C₄H₆O₃N₂ in P2₁2₁2₁, orthorhombic | r²SCAN+D4 | ε(0): 4
PbMg2Cl6 in P-31m | r2SCAN | ε(0): 12
MgAlO₅P in P2₁/c, monoclinic | r²SCAN+rVV10 | ε(0): 5